Calculated properties

At the TASK on r2SCAN+rVV10 geometries level, a short-circuited TaC(111)/Hf₀.₅Zr₀.₅O₂(001)/TaC(111) capacitor with a polar Pca2_1 film and Ta-terminated electrodes (8 cation planes thick, ordered alloy, rock-salt TaC strained to fit the film, abrupt single-domain model, polarization counted from cubic fluorite) (remark: the same calculation in r2SCAN+rVV10 missed its lab check; includes any change in the interface's bonding) shows an electron barrier change ΔΦn upon polarization switching (away from the electrode minus toward it) of -0.63 eV.

At the LDA on r2SCAN+rVV10 geometries level, a shorted capacitor of tetragonal (P4mm) PbTiO3 (001) between RuO2-ended SrRuO3(001) electrodes (17 cation planes thick, ending in PbO, cubic perovskite SrRuO3 strained to fit the film, abrupt single-domain model) (remark: the same calculation in r2SCAN+rVV10 missed its lab check; a band edge is near the Fermi level in r2SCAN+rVV10, so carriers may spill into the film; includes any change in the interface's bonding) shows an electron barrier change ΔΦn upon polarization switching (away from the electrode minus toward it) of 1.16 eV.

At the spin-polarized r2SCAN+rVV10 on geometries relaxed without spin level, a shorted capacitor of polar (Pca21) HfO2 (001) between Ti-ended TiN(111) electrodes (6 cation planes thick, rock-salt TiN strained to fit the film, abrupt single-domain model, polarization counted from cubic fluorite) (remark: the same calculation in r2SCAN+rVV10 missed its lab check; the film is so thin that its interfaces distort its middle; includes any change in the interface's bonding) shows an electron barrier change ΔΦn upon polarization switching (away from the electrode minus toward it) of -0.08 eV.

At the LDA on r2SCAN+rVV10 geometries level, a shorted FeCAP made of (111)-oriented Pca21 Hf₀.₅Zr₀.₅O₂ and Ru(0001) electrodes (6 cation planes thick, ordered alloy, hcp Ru strained to fit the film, abrupt single-domain model, polarization counted from cubic fluorite, with 1/2 O added for each outermost cation at its top interface, at the bottom electrode) (remark: the same calculation in r2SCAN+rVV10 missed its lab check; includes any change in the interface's bonding) shows an electron barrier change ΔΦn upon polarization switching (away from the electrode minus toward it) of -0.15 eV.